First-principles data

Compound  Space group  Functional  Remark  Maximum zone-center phonon frequency (no LO-TO splitting) [cm⁻¹]
Ni3AuIn4  Im-3m  HSE  without LO-TO splitting  196